DFT results

[r²SCAN+rVV10//rev-vdW-DF2] *SiH2Br → *SiH2 + *Br on C54-TiSi2(111) (Si-terminated) (remark: not checked against measurements): surface reaction energy ΔE, each adsorbate in its own cell = -0.14 eV
[GGA-PBEsol] tetragonal ZrO2:Si (P42/nmc, Si at 9.38% of cations), zero stress, one Zr29Si3O64 special quasirandom structure (SQS) (remark: the same calculation in r2SCAN+rVV10 missed its lab check): energy relative to the antipolar Pbca phase = -101.2 meV per formula unit
[HSE06 (relaxed in HSE06)] N-for-O substitution in amorphous Ga-Zn oxide with 5 Ga to every 1 Zn, for EF at the conduction band minimum and ½N2 and ½O2 reservoirs, at the oxygen site formerly bound to gallium at 1.86, 1.89 and 1.98 Å (remark: a learned potential made the glass; not checked against measurements, and a related check on crystals missed; one site in one model; may include the glass's own relaxation): charged-state formation energy (q = +1) = 6.37 eV, charged-state formation energy (q = 0) = 4.45 eV, charged-state formation energy (q = -1) = 2.81 eV
[r²SCAN ΔSCF on HSE06 geometries] SiO2 on Si(001), Si atom (bonded to 1 F at 1.58 Å and 3 O at 1.60 to 1.62 Å; bonded to the added F; 3.2 Å into the amorphous SiO2 from the interface) at a Si dangling bond (backed by three O) with added F (charge 0; 2.9 Å into the amorphous SiO2 from the interface) in a stack (remark: atoms' shifts narrowly missed their lab check; one small model of the interface; the frozen core made Si's shifts 12% too large in test molecules): Si 2p core-level shift (CLS) referenced to the same atom in the defect-free cell = 1.04 eV